First-principles data

Task: estimate the r2SCAN result for substitutional Sb on the As site at the As core of the undissociated 60° dislocation in gallium arsenide (No. 216) (Burgers vector 1/2⟨110⟩, line along ⟨110⟩, glide plane (111), core structure: glide set, with a 5/7 ring and a single period, one defect per 16.0 Å of line).
Answer: distance from Sb to its nearest atom (at the core, charge 0) 2.62 Å, Löwdin charge of Sb (at the core, charge 0) 0.21 e, distance of its best site from the core's centre (charge 0) 3.5 Å and excess Voronoi volume of its best site in the clean core (charge 0) 9.4 %

Q: What does PBEsol give for substitutional Sb on the Ta site at the 1/2⟨111⟩ screw dislocation in tantalum (No. 229) (b = 1/2⟨111⟩, ξ ∥ ⟨111⟩, defect repeated periodically every 8.5 Å along the line)?
A: The distance from Sb to its nearest atom (in the bulk) is 2.88 Å and the Löwdin charge of Sb (in the bulk) is 0.06 e.